According to DFT (PBEsol), MgCd2Hg2Se5 (space group I-4m2) has a formation energy from the elements of -0.54 eV atom⁻¹.
At the DFT (PBEsol) level, Mn3Co2PtIr2 (space group Fmm2) (remark: not the ground state) shows a formation energy from the elements of -0.09 eV atom⁻¹.
According to RPA@PBEsol, AlB2Ru2 (space group Cmmm) (remark: doubtful: it includes the strain energy of another functional's geometry) has a formation energy from the elements of -0.33 eV atom⁻¹.
At the DFT-LDA level, AsFSe (space group P2_1) shows a formation energy from the elements of -0.94 eV atom⁻¹.